Task: estimate the r²SCAN result for CaYAg6 in C2/m.
Answer: field gradient Vzz (Ca) 0.90 ×10²¹ V/m², field gradient's asymmetry (Ca) 0.70, quadrupole coupling size (Ca) 0.885 MHz, highest NQR line (Ca) 0.180 MHz, field gradient Vzz (Y) 2.57 ×10²¹ V/m² and field gradient's asymmetry (Y) 0.60

Q: What does r²SCAN+U give for AcNpTiO6 in P312?
A: The field gradient Vzz (Ac) is -10.2 ×10²¹ V/m², the field gradient's asymmetry (Ac) is 0.00, the field gradient Vzz (Ti) is 0.20 ×10²¹ V/m², the field gradient's asymmetry (Ti) is 0.00, the quadrupole coupling size (Ti) is 1.22 MHz and the highest NQR line (Ti) is 0.260 MHz.

Task: estimate the r²SCAN result for K₃RhV₂O₈ in P3̄m1, no. 164.
Answer: field gradient Vzz (Rh) -1.46 ×10²¹ V/m², field gradient's asymmetry (Rh) 0.00, field gradient Vzz (V) -3.37 ×10²¹ V/m², field gradient's asymmetry (V) 0.00, quadrupole coupling size (V) 4.24 MHz and highest NQR line (V) 0.908 MHz

Task: estimate the r²SCAN+U result for ZrW4O12 in I4/mmm.
Answer: field gradient Vzz (Zr) -1.95 ×10²¹ V/m², field gradient's asymmetry (Zr) 0.00, quadrupole coupling size (Zr) 8.32 MHz, highest NQR line (Zr) 2.50 MHz, field gradient Vzz (W) -18.1 ×10²¹ V/m² and field gradient's asymmetry (W) 0.10